Calculated properties

Task: estimate the GFN1-xTB (tight binding) result for CSi7 (Cm) (+1.5% biaxial strain in the (001) plane, other dimensions held).
Answer: ΔE vs. the undeformed cell 5.681 meV per atom and average in-plane stress (tensile positive) 3.058 GPa

Q: What does SevenNet-l3i5 (machine-learned potential) give for Hf2ZrNbO8 (Pmm2) (+1.5% uniaxial strain along [100], other dimensions held)?
A: The ΔE vs. the undeformed cell is 2.564 meV per atom and the uniaxial tensile stress (negative in compression) is 4.755 GPa.

Task: estimate the PET-OMAD-S (machine-learned potential) result for trigonal ordered Sn0.5Ge0.25Si0.25 (P3m1, no. 156) (under biaxial strain of +0.75% in the (0001) plane).
Answer: ΔE vs. the undeformed cell 1.079 meV per atom and average in-plane stress (tensile positive) 0.823 GPa

Q: What does PBE give for a two-dimensional crystal of Mg2H2O3 (biaxial in-plane strain ε = +3%)?
A: The ΔE vs. the undeformed cell is 11.24 meV per atom and the average in-plane stress (tensile positive) is 4.801 N/m.

Q: What does PET-OMat-S (machine-learned potential) give for tetragonal MgCdGe2P4 (I-4, no. 82) ((001) biaxial strain, ε_∥ = +2.4%, ε_⊥ = 0)?
A: The ΔE vs. the undeformed cell is 11.17 meV per atom and the average in-plane stress (tensile positive) is 3.100 GPa.

Task: estimate the MACE-MPA-0+D3(BJ) (machine-learned potential) result for a two-dimensional crystal of ordered SnS1.8Se0.2 (biaxial in-plane strain ε = +3%).
Answer: ΔE vs. the undeformed cell 20.10 meV per atom and average in-plane stress (tensile positive) 2.504 N/m

Task: estimate the PBEsol result for rhombohedral NaInS2 (R-3m, no. 166) (under biaxial strain of +2% in the (0001) plane).
Answer: ΔE vs. the undeformed cell 6.257 meV per atom and average in-plane stress (tensile positive) 2.349 GPa

Q: What does MEAM (force field) give for rhombohedral MnFe2Co (R-3m, no. 166) (uniaxial strain ε = -2% along [11-20])?
A: The ΔE vs. the undeformed cell is 2.498 meV per atom and the uniaxial tensile stress (negative in compression) is -3.557 GPa.

Task: estimate the PET-MAD-S 1.6 (machine-learned potential) result for corundum-type In2O3 (R-3c) (-1.6% biaxial strain in the (0001) plane).
Answer: ΔE vs. the undeformed cell 6.947 meV per atom and average in-plane stress (tensile positive) -5.548 GPa

Task: estimate the PBEsol result for CeRu2Si2 (I4/mmm) (-3% uniaxial strain along [100]).
Answer: ΔE vs. the undeformed cell 7.010 meV per atom and uniaxial tensile stress (negative in compression) -4.285 GPa

Q: What does PBEsol give for rhombohedral YInAlGaO6 (R3, no. 146) (under biaxial strain of +1% in the (0001) plane)?
A: The ΔE vs. the undeformed cell is 2.740 meV per atom and the average in-plane stress (tensile positive) is 4.105 GPa.

Q: What does LDA (VWN) give for tetragonal Ti2CN (P4/mmm, no. 123) (under biaxial strain of +1% in the (001) plane) (remark: doubtful: it includes the strain energy of another functional's geometry)?
A: The ΔE vs. the undeformed cell is 10.66 meV per atom.

Q: What does PET-OMat-S (machine-learned potential) give for monoclinic CoAuAs2S2 (P2_1, no. 4) (under biaxial strain of -3% in the (010) plane)?
A: The ΔE vs. the undeformed cell is 19.61 meV per atom and the average in-plane stress (tensile positive) is -6.256 GPa.

Q: What does PET-MAD-S 1.6 (machine-learned potential) give for GaAlO3 (R3c) (+1% biaxial strain in the (0001) plane, other dimensions held)?
A: The ΔE vs. the undeformed cell is 3.378 meV per atom and the average in-plane stress (tensile positive) is 5.812 GPa.

Q: What does LDA give for Sr2ScTaO6 (P4/mmm) (+3.6% shear strain between [110] and [001])?
A: The ΔE vs. the undeformed cell is 4.029 meV per atom and the shear stress σ_s is 2.817 GPa.

Task: estimate the PBE result for orthorhombic Na2O (sodium oxide) (Pnma, no. 62) (uniaxial strain ε = +2% along [100]).
Answer: ΔE vs. the undeformed cell 1.265 meV per atom and uniaxial tensile stress (negative in compression) 1.498 GPa

Task: estimate the rev-vdW-DF2 result for trigonal Ge2SbGaTe5 (P3m1, no. 156) (under biaxial strain of +1% in the (0001) plane).
Answer: ΔE vs. the undeformed cell 0.944 meV per atom and average in-plane stress (tensile positive) 0.680 GPa

Q: What does PBEsol give for monoclinic Na2CO3 (sodium carbonate) (C2/m, no. 12) (under biaxial strain of +2% in the (010) plane)?
A: The ΔE vs. the undeformed cell is 1.899 meV per atom and the average in-plane stress (tensile positive) is 1.520 GPa.

Q: What does PBE give for O3-NaScO2 (R-3m) (+4.5% biaxial strain in the (0001) plane)?
A: The ΔE vs. the undeformed cell is 42.34 meV per atom and the average in-plane stress (tensile positive) is 11.90 GPa.

Task: estimate the PBEsol result for orthorhombic ordered In0.8Ga0.2As (Imm2, no. 44) (+0.75% [010]/[100] shear strain).
Answer: ΔE vs. the undeformed cell 0.071 meV per atom and shear stress σ_s 0.138 GPa

Task: estimate the PBEsol result for tetragonal ordered InP0.8Sb0.2 (I-4m2, no. 119) (uniaxial strain ε = +1% along [100]).
Answer: ΔE vs. the undeformed cell 0.632 meV per atom and uniaxial tensile stress (negative in compression) 0.764 GPa

Task: estimate the PET-MAD-S 1.6+D3(BJ) (machine-learned potential) result for trigonal Ga4Te2SeS (P3m1, no. 156) ((0001) biaxial strain, ε_∥ = +2.4%, ε_⊥ = 0).
Answer: ΔE vs. the undeformed cell 9.649 meV per atom and average in-plane stress (tensile positive) 2.350 GPa

Task: estimate the MACE-MPA-0 (machine-learned potential) result for orthorhombic ScZr3Si4 (Imm2, no. 44) (under biaxial strain of +3% in the (001) plane).
Answer: ΔE vs. the undeformed cell 29.40 meV per atom and average in-plane stress (tensile positive) 8.194 GPa

Task: estimate the PET-MAD-S 1.6 (machine-learned potential) result for a two-dimensional crystal of ZrS2 (zirconium disulfide) (uniaxial strain ε_xx = -0.75%, x ∥ shortest lattice vector).
Answer: ΔE vs. the undeformed cell 0.555 meV per atom and uniaxial stress (tension positive) -0.581 N/m